First-principles data

formula & symmetry & functional & elastic stiffness coefficient c$_{44}$ [GPa] & Voigt-Reuss-Hill Poisson ratio ν$_{VRH}$ & longitudinal acoustic velocity (polycrystalline average) [km s⁻¹] & aggregate shear-wave velocity V$_{S}$ [km s⁻¹] & θ$_{D}$^el [K] \\
\hline
MgLaAgSn2 & I-4m2 & PET-MAD-S 1.6 (machine-learned potential) & 23.15 & 0.322 & 3.809 & 1.950 & 221.3 \\
VNi$_{6}$Si & P4/mmm, #123 & MACE-MPA-0 (machine-learned potential) & 132.4 & 0.288 & 6.639 & 3.624 & 541.1 \\
VCo3Ge3Si & R3 & PET-OMat-S (machine-learned potential) & 72.50 & 0.306 & 5.695 & 3.012 & 428.7 \\
ScPtAgAl & F$\bar{4}$3m, #216 & DFT (PBEsol) & 47.22 & 0.391 & 4.407 & 1.863 & 246.9 \\
LaZrPd$_{2}$Ge$_{2}$ & P$\bar{3}$m1, #164 & MACE-MPA-0 (machine-learned potential) & 43.62 & 0.305 & 4.426 & 2.345 & 285.3 \\
Ba$_{2}$Zr$_{2}$N$_{5}$ & P4/mmm, #123 & MACE-MPA-0 (machine-learned potential) & 39.97 & 0.350 & 5.101 & 2.447 & 312.1 \\
ScTi$_{2}$FeO$_{6}$ & R3, #146 & SevenNet-l3i5 (machine-learned potential) & 23.59 & 0.400 & 7.040 & 2.873 & 434.8 \\
Sc2Rh4ZnPb & R-3m & PET-OMat-S (machine-learned potential) & 54.17 & 0.316 & 4.773 & 2.474 & 324.8 \\